According to DFT-HSE06, BaBi$_{2}$Ga$_{2}$O$_{7}$ (No. 155) (using the BaBi$_{2}$Al$_{2}$O$_{7}$ cell parameters) has a computed band gap of 4.38 eV.